HfO$_2$:La,Al (Pbcn, cation fractions 6.25% La and 6.25% Al, compensating V_O on 3.12% of O sites) (no applied stress, one SQS realization with cell contents Hf$_{28}$La$_2$Al$_2$O$_{62}$) was studied in HSE06 on r2SCAN+rVV10 geometries (remark: not checked against measurements; the polar phase is strongly distorted), where its shift of the highest occupied level from its position in the polar Pca2_1 phase, using anion alignment equals -0.36 eV and its E$_{CBM}$ − E$_{CBM}$(polar Pca21 phase), aligned at the anions equals 0.03 eV.
Within r2SCAN+rVV10, a C atom (bonded to 3 H and N; 5.1 Å above the adsorbate-free surface's top heavy atom; one of 4 alike) of intact adsorbed Sn(NMe2)4 on bare Mo(110) (coverage 0.89 per nm²) (remark: at best metastable, as a reacted form is lower) is found to have a shortest C–H bond of 1.09 Å, a d$_{max}$(C–H) of 1.10 Å and an interatomic distance between bonded C and N atoms of 1.45 Å.
An O atom (bonded to 2 In, 1 Ga and 1 Zn at 1.91 to 2.31 Å) in low-density a-InGaZnO$_4$ (ρ = 5.53 g/cm³) (undefected host, quenched structure no. 5) was studied in r2SCAN with semicore states (remark: such values missed their lab check; a learned potential made the glass), where its electric quadrupole coupling constant C_Q of the O-17 nucleus equals 1.82 MHz.
Within ωB97M-V//ωB97X-D3(BJ), the formation of the SnCl⁺/OH⁻ ion pair in electron collisions with free SnCl(OH) molecules (remark: not checked against measurements) is found to have an E$_{th}$ (thermochemical, 0 K) of 9.43 eV.
an O vacancy near the interface of amorphous Al2O3 on bixbyite In2O3(001) (2.5 Å into the bixbyite In2O3 from interface 2, total charge +1, reaction: H in the O vacancy → the vacancy + H on a nearby anion) was studied in r2SCAN + harmonic transition-state theory (remark: one path at one site in one model; the products have a lower arrangement; only H's modes are counted; no tunnelling; not checked against measurements), where its k$_H$/k$_D$ for the reverse reaction at 125 °C equals 5.4 and its k$_H$/k$_D$ for the reverse reaction at 400 °C equals 2.8.
Within r2SCAN+rVV10, the reaction O-H* + Cu(dmap)2 → O-Cu(dmap)* + Hdmap (first ligand exchange; dmap = 1-dimethylamino-2-propoxo) on low-cristobalite SiO$_2$(101) with 4.9 single silanol groups per square nanometre (1.63 nm² supercell) is found to have a d_Cu-O (new bond, final state) of 1.84 Å.
Within DD-RSH-CAM, gallium on the yttrium site (Ga$_\text{Y}$) in Al$_3$N$_4$Y (space group Cm) (ordered alloy) (remark: the carriers may be the host's own; a charge may not be stable) is found to have a (+2/+1) level relative to the valence band maximum of 0.44 eV and a (+2/+1) level's depth below the conduction band minimum of 3.82 eV.
Within r2SCAN+rVV10, SiH$_2$I$_2$ adsorbed on the clean, buckled-dimer Si(100)-p(2×2) surface (molecular adsorbate, areal density 0.85 nm⁻²) (remark: at best metastable, as a reacted form is lower in r2SCAN+rVV10) is found to have a shortest bond from adsorbate I to surface Si of 2.82 Å, a largest change in I–Si bond distance upon adsorption of 0.079 Å and a largest change in Si–H bond distance upon adsorption of -0.005 Å.
Ru2B3 (space group P63/mmc) was studied in RPBE//rev-vdW-DF2 (remark: not checked against measurements), where its harmonic-level free energy change on formation from the elements at 200 °C equals -0.338 eV per atom, its harmonic-level free energy change on formation from the elements at 300 °C equals -0.338 eV per atom and its harmonic-level free energy change on formation from the elements at 400 °C equals -0.338 eV per atom.
Within transition-state theory on r2SCAN+rVV10, the reaction [C2H3O2]* + Hf(MeCp)2Me(OMe) → Me* + [C2H3O2]Hf(MeCp)2(OMe)* (Hf(MeCp)2Me(OMe) = methoxo(methyl)bis(methylcyclopentadienyl)hafnium) at a full inhibitor layer of acetic acid (bound by AcOH → C2H3O2* + ½ H2; 7.6 per nm²), less one molecule per cell, on clean ruthenium (0001) surface (at a gas pressure of 10 Pa, in a 1.57 nm² simulation cell) (remark: not checked against measurements; a higher saddle may lie on the way; an unconfirmed saddle; with estimated vibrations) is found to have a log10(ν / s⁻¹) of the reaction out of the adsorbed state at 250 °C of 10.5 and a common logarithm of the forward reaction rate coefficient (per second, from the adsorbed state) at 250 °C of -9.3.
Within PBE0-D3(BJ)/SMD//B3LYP-D4 with 12 explicit outer waters, the aqueous equilibrium [ZrCl2(OH)2(H2O)2] + Cl⁻ + H⁺ ⇌ [ZrCl3(OH)(H2O)2] + H2O (remark: not checked against measurements, and ωB97M-V/SMD's mean absolute error on binding constants is 1.8 log units) is found to have a log K value for the reaction at 25 °C of -0.4.
La-doped wurtzite Al$_{0.75}$Sc$_{0.25}$N with La on 16.7% of cation sites ((0001) film, 0% biaxial strain, one Al$_{28}$Sc$_{12}$La$_8$N$_{48}$ SQS, single-domain) was studied in r2SCAN+rVV10, where its e33^clamped-ion equals -0.65 C/m2, its internal-strain term of e33 equals 2.64 C/m2 and its C33 at fixed internal atomic coordinates equals 332 GPa.
Within HSE06, carbon in an interstitial position (C$_\text{i}$) in trigonal Te (remark: a lower state may be missing; a charge may not be stable; this method missed its lab check) is found to have a highest stable charge state of 2 e and a lowest stable charge state of -2 e.
the gas-phase dissociative electron attachment e⁻ + P(tBu) → P⁻ + tBu was studied in ωB97M-V//ωB97X-D3(BJ) (remark: not checked against measurements), where its E$_{th}$ (thermochemical, 0 K) equals 1.65 eV.
Within LDA on rescaled PBEsol geometries, the step along [010] on the (100) surface of Cu (space group Fm$\bar{3}$m) (non-reconstructed (701) vicinal slab, 1 ML step height, 12.5 Å terrace width) (remark: such dipoles came out smaller than the few measured ones) is found to have a dipole moment per step-edge period μ$_{step}$ (positive for a work function decrease) of 0.095 D.
Within LAK on r2SCAN geometries, SiGe (F-43m) with In on 0.926% of the Si sites (2.2×10²⁰ cm⁻³) (ordered alloy, periodic array of neutral dopants, at the undoped r2SCAN lattice, no spin-orbit coupling) (remark: the same calculation in HSE06 missed its lab check) is found to have a calculated shift in band-gap energy when the undoped host is given as many holes, balanced by a uniform negative background charge of 0.004 eV, an optical effective mass of the undoped host with the same number of holes in a jellium background of 0.305 m₀ and an unscreened plasmon energy of the undoped host at matched hole density in a homogeneous neutralizing background of 0.991 eV.
Within scalar-relativistic CCSD(T), an isolated system of one neutral oxygen atom and one neutral gallium atom (lowest state found, referenced to the free atoms) (remark: not checked against measurements) is found to have a pair potential V(r) at r = 0.125 Å of 11731.0 eV, a pair potential V(r) at r = 0.15 Å of 8436.9 eV, a pair potential V(r) at r = 0.2 Å of 4790.1 eV, a pair potential V(r) at r = 0.25 Å of 3011.7 eV, a pair potential V(r) at r = 0.35 Å of 1391.0 eV and a pair potential V(r) at r = 0.4 Å of 955.3 eV.
the gas-phase reaction HfCp2Cl2 + Si(OH)2(OSiH3)2 → Hf(OSi(OH)(OSiH3)2)Cp2Cl + HCl (second reactant: a molecular model of a geminal silanol; surface modeled: silica) was studied in transition-state theory with Eckart tunneling on PW6B95-D3(BJ)//ωB97X-D3(BJ) (remark: not checked against measurements; overstated, as the saddle lies below the reactants), where its log₁₀ of the second-order rate constant (cm³ molecule⁻¹ s⁻¹) in the infinite-pressure limit at 100 °C equals -16.4, its log₁₀ of the second-order rate constant (cm³ molecule⁻¹ s⁻¹) in the infinite-pressure limit at 200 °C equals -16.7, its log₁₀ of the second-order rate constant (cm³ molecule⁻¹ s⁻¹) in the infinite-pressure limit at 300 °C equals -17.0 and its log₁₀ of the second-order rate constant (cm³ molecule⁻¹ s⁻¹) in the infinite-pressure limit at 400 °C equals -17.1.
an adatom of O on free-standing monolayer WS2 (2H) under 2% biaxial compression was studied in dielectric-dependent range-separated hybrid r2SCAN, where its charge state with the lowest formation energy at midgap E$_F$ equals 0.00 e, its most positive stable charge state equals 0.00 e and its most negative stable charge state equals -1 e.
the gas-phase reaction AlMe2(StBu) → AlMe2 + StBu was studied in PBE0-D3(BJ) (remark: not checked against measurements), where its reaction enthalpy for bond cleavage at 298 K equals 373.9 kJ/mol and its reaction entropy at 298 K and 1 bar equals 173 J/(mol K).
An O atom (bonded to 3 Ga; 3.50 Å from the defect) at interstitial H (charge -1; as a hydroxyl; nearest metals In at 2.6 Å, In at 2.8 Å, Ga at 2.9 Å, Ga at 3.0 Å and Ga at 3.4 Å) in amorphous In-Ga oxide (In:Ga = 1:2) was studied in HSE06 on r2SCAN geometries (remark: such values missed their lab check; a learned potential made the glass; metals trap two of the electrons, and in HSE06 such forms are almost never as stable as charge +1), where its electric quadrupole coupling constant C_Q of the O-17 nucleus equals 6.30 MHz.
Within transition-state theory on r2SCAN+rVV10, HfCl4 adsorbed on a full inhibitor layer of 3-hexyne (bound by hexyne → C6H9* + ½ H2; 2.8 per nm²) on clean (100) surface of TiN (at a gas pressure of 10 Pa, in a 1.78 nm² simulation cell) (remark: not checked against measurements; its electronic state is in doubt; with estimated vibrations) is found to have a log10(equilibrium coverage) of the molecularly adsorbed species at 250 °C, as a fraction of sites and with reactions neglected of -9.1.
The band of the antisymmetric C-H stretch of CH3 bonded to N (the lower in wavenumber of 2 such; 9 modes per cell) at the reacting site after the step Si-H* + Hf(NMe2)4 → Si-Hf(NMe2)3* + HNMe2 on Si$_{0.5}$Ge$_{0.5}$(100)-(2×1):H (one H bonded to each dimer atom) (1.2 nm² surface cell) was studied in r2SCAN+rVV10 (remark: not checked against measurements; this method's intensities are noisy on Si and Ge, and weak ones by twofold or more; one random arrangement of the alloy; the product may have lower forms), where its IR intensity per cell with the field normal to the surface equals 120 km/mol.
An O atom (bonded to 3 Ga; 3.77 Å from the defect) at an O vacancy holding one H (charge +1; as H on metal; the missing O was bonded to 3 Ga; nearest metals Ga at 1.8 Å, Ga at 2.0 Å, Ga at 2.9 Å, Ga at 3.0 Å and Ga at 3.4 Å) in amorphous Ga$_2$O$_3$ was studied in r²SCAN (remark: not checked against measurements; a learned potential made the glass; without the cell's charged background, about 0.2 eV higher per unit of positive charge; with the core hole its sign may differ), where its initial-state O 1s core-level shift (CLS) from the mean O binding energy in the defect-free film equals -0.22 eV and its O 1s BE shift (initial state only, same atom, defective minus pristine) equals 0.00 eV.